formula, space group, case, theory, remark, result
"WO₂Cl₂ + SiH₂Cl₂ → WO(SiH₂ClO)Cl₃ (addition, gas phase)", -, -, PBE0-D3(BJ)//ωB97X-D3(BJ), not checked against measurements, "activation enthalpy at 298 K (from separated reactants, singlet path) 38.3 kJ/mol"
"W (110), bare", -, "ZrCl4 adsorbed on a full inhibitor layer of (dimethylamino)trimethylsilane (bound by SiMe3(NMe2) → SiC5H14N* + ½ H2; 2.0 per nm²), less one molecule per cell,, slab cell with a surface area of 1.48 nm²", r2SCAN+rVV10, -, shortest distance from the molecule's Cl to the surface's W 2.52 Å; shortest distance from the molecule's Zr to the surface's W 2.74 Å; height of the precursor's Zr above the undisturbed layer's top heavy atom -2.4 Å; net Bader charge of the adsorbed molecule -0.93 e
"P42/nmc tetragonal HfO₂, Dy on 12.5% of cation sites, compensating O vacancies on 3.12% of O sites", -, "fully relaxed, single Hf₂₈Dy₄O₆₂ SQS", r2SCAN+rVV10, "not checked against measurements; the tetragonal cell is distorted, and is tetragonal only on average", shortest edge of the pseudocubic cell 5.106 Å; middle edge of the pseudocubic cell 5.109 Å; longest edge of the pseudocubic cell 5.129 Å
"dimer-reconstructed clean (100) surface of germanium, p(2×2) with buckled dimers", -, "etch step (*Ge)2(*GeF)GeF → the surface without it + GeF2(g) (GeF2 leaving, with its neighbour's F; once the site has reacted with 1 F2), A = 1.28 nm² per surface cell", r2SCAN+rVV10, for the first to leave a perfect terrace, zero-point correction to the reaction energy (to the separated products) -0.09 eV
polar o-Hf₀.₅Zr₀.₅O₂ with 12.5% of the cations replaced by Ce, -, "at zero stress, single quasirandom Hf₁₄Zr₁₄Ce₄O₆₄ supercell without domain walls, tensor axes: 1 long axis, 3 along P (P = 0 in fluorite)", PBEsol, not checked against measurements, elastic constant C44 80 GPa; elastic constant C55 77 GPa; elastic constant C66 111 GPa
IrH(CO)(a) → IrH(a) + CO(a) on the iridium (111) surface, -, -, rev-vdW-DF2, this method missed its lab check, activation barrier from the adsorbed reactant 0.41 eV
CHNH* → CH* + NH* on Ni-terminated δ-Ni₂Si(100) (b < a < c), -, -, harmonic transition-state theory on optB88-vdW//rev-vdW-DF2, the same calculation in rev-vdW-DF2 missed its lab check on barriers, "log10 of the forward rate constant in s⁻¹ (200 °C) -1.9; log10 of the forward rate constant in s⁻¹ (300 °C) 0.7; log10 of the forward rate constant in s⁻¹ (400 °C) 2.6; log10 of the backward rate constant in s⁻¹ (300 °C, per site at unit coverages) 4.5"
polar orthorhombic (Pca21) Hf₀.₅Zr₀.₅O₂, -, "(111) layer under equibiaxial strain of +3%, one Hf₁₆Zr₁₆O₆₄ special quasi-random cell, domain-wall-free switching through Pbcm with oxygen displaced across the cation layers", LDA, not checked against measurements, switching barrier 177.8 meV per formula unit; spontaneous polarization (half the charge switched along c) 72.5 μC/cm²
"a-InGaZnO₄ (low density, 5.53 g/cc)", -, "H atom (neighbours In at 1.88 Å (which has 4 O), In at 1.92 Å (4 O); nearest O at 2.74 and 2.82 Å) at an O vacancy holding one H (charge +1; as H on metal; the missing O was bonded to 2 In and 1 Ga; nearest metals In at 2.0 Å, In at 2.2 Å, Ga at 2.9 Å, Ga at 3.1 Å and Zn at 3.2 Å)", LAK on r2SCAN geometries, "such values missed their lab check, which had only other elements; a learned potential made the glass", quadrupole coupling C_Q of ²H 0.050 MHz; field-gradient asymmetry η 0.41
gas-phase reaction Zr(CF3)(OMe)3 → Zr(OMe)3 + CF3, -, -, a collision-limit estimate on CCSD(T)//PBE0-D3(BJ), not checked against measurements, log10 of an upper bound on the high-pressure rate constant in s⁻¹ (200 °C) -14.8; log10 of an upper bound on the high-pressure rate constant in s⁻¹ (300 °C) -8.7; log10 of an upper bound on the high-pressure rate constant in s⁻¹ (400 °C) -4.5
rock-salt zirconium nitride, -, "interstitial fluorine diffusion, path: the lowest for long-range travel", r²SCAN, not checked against measurements, lowest principal value of the saddle's elastic dipole less the ground state's orientation average (positive if it expands the crystal) -15.2 eV; middle principal value of the saddle's elastic dipole less the ground state's orientation average (positive if it expands the crystal) 14.2 eV; highest principal value of the saddle's elastic dipole less the ground state's orientation average (positive if it expands the crystal) 20.8 eV
gaseous TaOF⁺, -, "doublet, cation of: fluorooxotantalum", ωB97X-D3(BJ), -, Ta-O distance 1.664 Å; Ta-F distance 1.812 Å; F-Ta-O angle 105 degrees
dissociative electron attachment to gas-phase CaI yielding I⁻ and Ca, -, -, PBE0-D3(BJ)//ωB97X-D3(BJ), not checked against measurements, thermochemical threshold energy at 0 K -0.02 eV
Al₂Ca, Fd-3m, "randomly distributed Ca vacancies, 5.9 defects per 100 lattice sites, i.e. 18% of the Ca sublattice", PBEsol, -, density 2.35 g/cm³; volume change from the perfect crystal with as many sites (uncertain by 0.5 points or more) -1.8 %
the gas-phase dissociation PH2(OMe) → PH2 + OCH3, -, -, ωB97M-V//ωB97X-D3(BJ), not checked against measurements, bond dissociation energy at 0 K 3.37 eV
clean TiN(100), -, "reaction butanal → C4H7O* + H* (by C-H scission, with the H going to the surface's N), surface cell area 1.16 nm², p = 10 Pa", transition-state theory on optB88-vdW//r2SCAN+rVV10, "r2SCAN+rVV10 missed its lab check on sticking probabilities; the path was followed in a higher electronic state; the product can fall back, so it assumes a further step that takes 1 s; with estimated vibrations", "log10 of the net rate per site in s⁻¹, ignoring competing reactions (150 °C) -7.3; log10 of the net rate per site in s⁻¹, ignoring competing reactions (250 °C) -7.3; log10 of the net rate per site in s⁻¹, ignoring competing reactions (350 °C) -8.3; log10 of the net rate per site in s⁻¹, ignoring competing reactions (450 °C) -9.1"
"conversion of cyclo[CH(SiCl₂)CHCHCHCH]* to cyclo[CH(SiCl)CHCHCHCH]* + Cl* over PtSi(011) (Si-terminated, axes chosen so that b < a < c)", -, -, RPBE//rev-vdW-DF2, not checked against measurements, reaction energy (each species adsorbed separately) -0.45 eV
non-crystalline In-Zn oxide of metal composition In:Zn = 1:2, -, "Zn atom (bonded to 4 O; 3.13 Å from the defect) at interstitial H (charge -1; as H on metal; nearest metals Zn at 1.7 Å, Zn at 1.8 Å, In at 2.1 Å, Zn at 3.1 Å and Zn at 3.7 Å)", r²SCAN, such values missed their lab check; a learned potential made the glass; usually not the lowest form at this charge, quadrupole coupling C_Q of ⁶⁷Zn 29.5 MHz; field-gradient asymmetry η 0.03
thermal ALD of WSi₂ on the Si-terminated (112) face of WSi₂ in its tetragonal structure (WO₂Cl₂ pulse then SiH₃CH₃ pulse), -, "doses: 10 Pa for 2 s then 100 Pa for 10 s, with 5 s purges", a mean-field microkinetic model on optB88-vdW//rev-vdW-DF2 (worse than guessing on published processes), "this model missed its lab check; some by-products' volatility is assumed; saturation is unsure, as dense layers rebuild the surface; no growth of WSi2, with solid SiO2 favoured; that may be false, as this functional puts deposition too far uphill", net Si growth per cycle (100 °C) 0.00 atoms/nm²; net W growth per cycle (100 °C) 0.00 atoms/nm²; net Si growth per cycle (400 °C) 0.00 atoms/nm²; net W growth per cycle (400 °C) 0.00 atoms/nm²
the reaction Al(CH3)Cl* → AlCl* + CH3* on Al-terminated γ-TiAl(110), -, -, harmonic transition-state theory on r2SCAN+rVV10//rev-vdW-DF2, the same calculation in rev-vdW-DF2 missed its lab check on barriers; the slab's lower magnetic state isn't used, "log10 of the forward rate constant in s⁻¹ (200 °C) 7.9; log10 of the forward rate constant in s⁻¹ (300 °C) 8.7; log10 of the forward rate constant in s⁻¹ (400 °C) 9.2; log10 of the backward rate constant in s⁻¹ (300 °C, per site at unit coverages) 11.7"
amorphous 1:3:6 indium-gallium-zinc oxide, -, "O atom (neighbours Ga at 1.86 Å (which has 3 O), Zn at 1.95 Å (4 O), Zn at 1.99 Å (4 O), Zn at 2.20 Å (5 O); 2.77 Å from the defect) at an O vacancy (charge +1; the missing O was bonded to 1 Ga and 2 Zn; nearest metals Ga at 1.6 Å, Zn at 1.7 Å, Zn at 2.6 Å, Ga at 3.0 Å and Zn at 3.7 Å)", r²SCAN, a learned potential made the glass; this form is never the stable one in HSE06, net s spin on the atom (in its PAW sphere) 0.004 electrons; net p spin on the atom (in its PAW sphere) 0.068 electrons
an adlayer of atomic B on Mo(110), -, 1.12 nm² cell, rev-vdW-DF2, -, work function (22.3 per nm²) 5.88 eV; mean Bader charge per adsorbate (22.3 per nm²) -0.28 e; work function (23.2 per nm²) 5.95 eV; mean Bader charge per adsorbate (23.2 per nm²) -0.27 e
"hydroxylated monoclinic HfO2(-111), with 2.3 terminal OH and 2.3 bridging OH per nm²", -, "N atom (bonded to 2 C and Hf; one of 2 alike) of intact adsorbed Hf(NMe2)4, coverage 0.76 per nm²", PBEsol ΔSCF on r2SCAN+rVV10 geometries, "not checked against measurements; at best metastable, as a reacted form is lower", core-level N 1s binding-energy shift (relative to N bonded to 2 C and Hf in gaseous Hf(NMe2)4) -0.33 eV
isolated neutral Ne–Ba atom pair, -, "vs. Ecm, classical scattering on the repulsive part of V(r), lowest state found", scalar-relativistic ωB97M-V, not checked against measurements, momentum-transfer cross section (at 100 eV) 3.59 Å²; momentum-transfer cross section (at 300 eV) 2.14 Å²; momentum-transfer cross section (at 1000 eV) 1.07 Å²